Ga2ZrMg [P4/mmm, tetragonal] was studied in SOGGA, where its Debye characteristic temperature from elastic data equals 423.1 K.
Al3AsSb2 [Imm2, orthorhombic] was studied in PET-OMat-S (machine-learned potential), where its Debye characteristic temperature from elastic data equals 306.2 K.